Ge dangling bond back-bonded to three Ge atoms near the GeO$_2$/Ge(001) interface, 1.5 Å into the Ge from interface 2, total charge 0, reaction: Ge• + H2 → Ge-H + H; r²SCAN + transition-state theory with a kT/h prefactor (remark: one path at one site in one model; the released atom ends up bonded, not free; not checked against measurements); log10(k$_f$/s⁻¹) with zero-point energy correction at 125 °C -2.1; log10(k$_f$/s⁻¹) with zero-point energy correction at 400 °C 4.3
dissociation of adsorbed CH$_2$CCH into adsorbed CH$_2$C and adsorbed CH on the Ru/Si-terminated (110) surface of CsCl-type RuSi; RPBE//rev-vdW-DF2; E$_a$ from the adsorbed reactant 0.95 eV
NH$_2$/NH-terminated β-Si$_3$N$_4$(0001) (6.0 and 6.0 nm⁻², respectively), etch step (*N)2(*NH)Si(NH2) + H2O(g) → (*N)2Si(NH2)(OH)···*NH2 (H2O adding across the Si-N back bond (to *NH)), periodic surface cell, 1.50 nm² in area; r²SCAN+rVV10; Si-O distance of the newly formed bond in the product 1.75 Å; N-H distance of the newly formed bond in the product 1.03 Å
gaseous BCl(AsH3), name: (arsine)chloroboron; ωB97X-D3(BJ) (remark: the neutral has a lower form); Hirshfeld charge on B -0.01 e; Hirshfeld charge on Cl 0.00 e; Hirshfeld charge on the arsine ligand 0.01 e
tBuCOOH adsorbed on bare θ-TaN(0001), ending in Ta, coverage 1.12 per nm², reacted: split into C5H9 (on Ta), O (on Ta) and OH (on Ta), 2 C-O bonds opened; rev-vdW-DF2 (remark: the same calculation in r2SCAN+rVV10 missed its lab check; the surface is metastable, as it has a lower form; other products may be lower); adsorption energy with surface reaction, referenced to the gas-phase molecule (exothermic negative) -7.80 eV
α-cristobalite SiO2(101) with 4.9 single silanols per nm², band of the O-H stretch of weakly hydrogen-bonded OH bonded to Si (2 modes per cell) at the reacting site after the step O-H* + Si(nPr)Cl3 → O-Si(nPr)Cl2* + HCl, 1.6 nm² cell; r²SCAN+rVV10 (remark: the product may have lower forms); average interatomic distance in the bonds that stretch 0.964 Å; Cartesian force constant of the bonded pair projected onto the bond axis 48.1 eV/Å²; H···Cl hydrogen-bond length 2.45 Å
reaction Al(C2H5)2(Cp)* → Al(C2H5)(Cp)* + C2H5* on Al/Rh-terminated RhAl(110); optB88-vdW//rev-vdW-DF2 (remark: the same calculation in rev-vdW-DF2 missed its lab check); E$_a$ from the adsorbed reactant 0.28 eV; transition-state energy referenced to the vapor-phase reactant -2.06 eV
Σ65 (740)[001] symmetric tilt grain boundary in fcc Rh; RPBE (remark: not checked against measurements); ideal work of separation 3.10 J/m^2